First-principles data

- AlN (P63mc), ordered alloy with Ca on 1 of 8 Al sites, wurtzite structure, neutral Al7CaN8 cell of symmetry Cm, in shear on (10-10) along [-12-10], other stresses relaxed: DFT-r2SCAN (remark: not checked against measurements; the cell distorts with no load, and only one orientation of that was followed; earlier instabilities weren't tested) ideal shear strength (first maximum of the true stress) 12.1 GPa, engineering shear strain γ at the ideal shear strength 21 %, change in ideal shear strength relative to the pure host -39.1 %
- sapphire (Al$_{2}$O$_{3}$), B$_{\mathrm{O}}$ center: DD-RSH-CAM (remark: an unsure finite-size correction; the host's gap may be too wide) (+5/+3) thermodynamic transition level above the valence band edge 3.77 eV, (+5/+3) thermodynamic transition level below the conduction band edge 6.21 eV
- trigonal Te, Ta$_{\mathrm{i}}$ center: r2SCAN+rVV10 (remark: the spin is unsure; a lower state may be missing) number of unpaired electrons (q = +3) 0.0, number of unpaired electrons (q = +2) 1, number of unpaired electrons (q = +1) 0.0, number of unpaired electrons (q = 0) 1, number of unpaired electrons (q = -1) 0.0, local magnetic moment on the Ta atom in charge state +2, within its PAW sphere 0.38 Bohr magnetons
- gas-phase reaction BMe2(NMe2) → BMe(NMe2) + Me: a collision-limit estimate on CCSD(T)//PBE0-D3(BJ) (remark: not checked against measurements) upper bound on log10(k∞/s⁻¹) at 200 °C -27.8, upper bound on log10(k∞/s⁻¹) at 300 °C -19.7, upper bound on log10(k∞/s⁻¹) at 400 °C -14.0
- the gas-phase dissociative ionization e⁻ + GeH3Ph → GeH3⁺ + Ph + 2 e⁻: B2GP-PLYP-D3(BJ)//ωB97X-D3(BJ) (remark: not checked against measurements) thermochemical threshold at 0 K 11.71 eV
- the reactant complex of the gas-phase reaction MoO2Br2 + HOSiH2OSiH2OH → MoO(OSiH2OSiH2OH)(OH)Br2, singlet; second reactant: a molecular model of a pair of neighbouring silanols; surface modeled: silica: PBE0-D3(BJ)//ωB97X-D3(BJ) (remark: not checked against measurements) enthalpy relative to the separated reactants at 298 K -44.4 kJ mol⁻¹
- tetragonal (P42/nmc) HfO2 with Gd on 6.25% of the cation sites and compensating vacancies on 1.56% of the O sites, clamped to the polar phase's (111) plane at -2% biaxial strain, in its own lowest orientation, one quasi-random Hf30Gd2O63 cell: DFT-PBEsol (remark: the same calculation in r2SCAN+rVV10 missed its lab check; the tetragonal cell is distorted, and is tetragonal only on average; linear only in small fields) mean static k value at fixed strain 29.0, static relative permittivity perpendicular to the film plane, strain held fixed, 4-fold axis inclined about 55° to the normal 24.1, lowest principal low-frequency permittivity at constant strain, electronic plus ionic 19.0, middle principal static relative permittivity at fixed strain 26.3, highest principal component of the static clamped-strain permittivity 41.8
- gas-phase reaction ZrCp(NMe2)3 → ZrCpH(NMe2)2 + MeN=CH2: PBE0-D3(BJ) transition-state imaginary wavenumber (magnitude) 138 1/cm, R$_{TS}$(C-H) for bond breaking 2.201 Å, R$_{TS}$(Zr-N) for bond breaking 2.713 Å, interatomic distance between zirconium and hydrogen in the transition state, for the bond that forms 1.941 Å
- WSi$_{2}$(112) surface reaction cyclo[CCCHCHCHCH]* → cyclo[CCCCHCHCH]* + H* (tetragonal crystal structure, silicon termination): optB88-vdW//rev-vdW-DF2 (remark: not checked against measurements) reaction energy at infinite separation of the adsorbed species -0.27 eV
- gaseous ZnCl(hfac)⁻, doublet, anion of: chloro(hexafluoroacetylacetonato)zinc: ωB97X-D3(BJ) energy of zero-point vibrations 1.801 eV
- gas-phase dissociation InMe(O2CH) → InMe + O2CH: B2GP-PLYP-D3(BJ)//ωB97X-D3(BJ) (remark: not checked against measurements) bond dissociation energy at 0 K 3.10 eV
- CH$_{2}$C(O)CHNCH* → CH$_{2}$C(O)CHNC* + H* on Cu(111): optB88-vdW//rev-vdW-DF2 (remark: the same calculation in rev-vdW-DF2 missed its lab check) energy barrier for the surface reaction from the adsorbed initial state 1.04 eV
- Cl substituting for Co at the coincidence interface of Si-terminated CoSi2(111) with N-terminated wurtzite AlN(000-1), one solute atom per 1.10 nm², matched at 9:13 surface cells, rotated by 13.9°, AlN strained by 0.7% and 0.7%: RPBE (remark: not checked against measurements; an idealized interface, with no sites tried inside the AlN) solute segregation energy to the energetically preferred site from a substitutional site in bulk CoSi$_{2}$ (negative if bound) -1.78 eV
- interstitial O$_{2}$ in an amorphous In–Ga–Zn oxide with atomic ratio In:Ga:Zn = 1:2:1, at a site beside a void where it rests at charge 0 as a triplet O2 molecule, with O bonded to no metal, and O bonded to no metal, Fermi level at the conduction band minimum, against O2 gas: HISS (remark: a learned potential made the glass; not checked against measurements, and a related check on crystals missed; without dispersion; one site in one model) formation energy in charge state 0 0.97 eV, formation energy in charge state -1 -0.22 eV, formation energy in charge state -2 -0.98 eV
- amorphous In-Ga-Zn oxide (In:Ga:Zn = 1:1:2), O atom (bonded to 1 In and 3 Zn; 3.07 Å from the defect) at an O vacancy (charge 0; the missing O was bonded to 1 In and 2 Ga; nearest metals Ga at 1.5 Å, Ga at 1.6 Å, In at 2.3 Å, Zn at 3.1 Å and Ga at 3.4 Å): HSE06 on r2SCAN geometries (remark: such values missed their lab check; a learned potential made the glass) ¹⁷O C_Q -2.21 MHz
- OH-terminated amorphous SiO$_{2}$ (4.1 OH nm⁻²), reaction Ru(chd)(CO)3 → Ru(chd)(CO)2* + CO (Ru(chd)(CO)3 = tricarbonyl(1,3-cyclohexadiene)ruthenium) at a full inhibitor layer of trimethoxy(propyl)silane (bound by Si(nPr)(OMe)3 + H* → SiC5H13O2* + CH4O; 2.8 per nm²), less one molecule per cell,, 1.45 nm² cell: HSE06-D3(BJ)//r2SCAN+rVV10 (remark: not checked against measurements; one patch of a glass that a learned potential made; the slab has a lower form) reaction energy from the separated reactants to the adsorbed products 0.84 eV